Calculated properties

PET-OMAD-S+D3(BJ) (machine-learned potential) run on wurtzite InSb (P63mc), (11-20) in-plane biaxial strain of +2.4% finished: strain energy = 9.022 meV/atom, average in-plane normal stress (+ tensile, − compressive) = 1.860 GPa
PBEsol run on monoclinic HfSnS2Se2 (Cm), (001) in-plane biaxial strain of +2.4% finished: strain energy = 6.314 meV/atom, average in-plane normal stress (+ tensile, − compressive) = 1.761 GPa
LDA run on wurtzite AlN (P63mc), +1.6% biaxial strain in the (10-10) plane, other dimensions held finished: strain energy = 7.690 meV/atom, average in-plane normal stress (+ tensile, − compressive) = 7.526 GPa
MACE-MPA-0 (machine-learned potential) run on hexagonal MnNiGe (P63/mmc), ε_[1-100] = +1.5%, uniaxial finished: strain energy = 1.610 meV/atom, uniaxial stress (+ tensile, − compressive) = 2.598 GPa
PET-MAD-S 1.6 (machine-learned potential) run on tetragonal Ga2AlNSb2 (I-4m2), (110) in-plane biaxial strain of +1% finished: strain energy = 1.226 meV/atom, average in-plane normal stress (+ tensile, − compressive) = 0.903 GPa
PBE+D3 run on ε-Bi2O3 (Pccn), (100) in-plane biaxial strain of +1% finished: strain energy = 0.930 meV/atom, average in-plane normal stress (+ tensile, − compressive) = 0.761 GPa
MACE-MPA-0 (machine-learned potential) run on TaMoIr3Co3 (Amm2), +1.5% biaxial strain in the (010) plane finished: strain energy = 9.559 meV/atom, average in-plane normal stress (+ tensile, − compressive) = 7.384 GPa
PBE run on wurtzite ZnSe, (0001) in-plane biaxial strain of +2% finished: strain energy = 6.044 meV/atom, average in-plane normal stress (+ tensile, − compressive) = 2.230 GPa